According to HSE with spin-orbit coupling, exact exchange interpolated by composition, the In₄P₃Sb structure under an imposed strain of −1% has an energy of the lowest X or L valley above the Γ valley of 0.862 eV.
According to HSE with spin-orbit coupling, exact exchange interpolated by composition, the GaSb structure under an imposed strain of +1.4% has an energy of the lowest X or L valley above the Γ valley of 0.250 eV.
According to HSE with spin-orbit coupling, exact exchange interpolated by composition, Ga3InSb4 has an energy of the lowest X or L valley above the Γ valley of 0.348 eV.
At the HSE with spin-orbit coupling, exact exchange interpolated by composition level, AlIn3Sb4 at −1% strain shows an energy of the lowest X or L valley above the Γ valley of 0.314 eV.